DFT results

Q: What does optB88-vdW give for Sn substituting for Pt in L11 PtCu [R-3m] (25% Sn)?
A: The DOS near E_F (about ±0.4 eV) is 0.348 states/eV per atom.

Q: What does HSE06 give for Ta3Sn [Pm-3n, No. 223]?
A: The DOS near E_F (about ±0.4 eV) is 0.810 states/eV per atom.

Q: What does LDA give for Au substituting for Cu in CaCu2O3 [Pmmn] (1 in 16) (remark: doubtful: the cells may differ in a second way, such as a distortion that only some of them made, so their differences needn't come from the stated change)?
A: The DOS near E_F (about ±0.4 eV) is 0.262 states/eV per atom.

Q: What does r²SCAN give for a neutral N interstitial in CaNiRuGe2 [I-4m2] (25-atom cell)?
A: The DOS near E_F (about ±0.4 eV) is 0.400 states/eV per atom.